First-principles data

isolated neutral F–Ge atom pair, lowest electronic state found, relative to the separate atoms; scalar-relativistic LDA (remark: not checked against measurements); potential energy of interaction with the atoms 0.15 Å apart 9661.5 eV; potential energy of interaction with the atoms 0.2 Å apart 5520.1 eV; potential energy of interaction with the atoms 0.25 Å apart 3515.8 eV; potential energy of interaction with the atoms 0.3 Å apart 2340.5 eV; potential energy of interaction with the atoms 0.35 Å apart 1577.7 eV; potential energy of interaction with the atoms 0.4 Å apart 1093.0 eV
isolated neutral Sc–Nb atom pair, lowest electronic state found, relative to the separate atoms; scalar-relativistic LDA (remark: not checked against measurements); potential energy of interaction with the atoms 1.2 Å apart 42.26 eV; potential energy of interaction with the atoms 1.3 Å apart 24.50 eV; potential energy of interaction with the atoms 1.4 Å apart 13.02 eV; potential energy of interaction with the atoms 1.5 Å apart 5.717 eV; potential energy of interaction with the atoms 1.6 Å apart 1.251 eV; potential energy of interaction with the atoms 1.8 Å apart -2.598 eV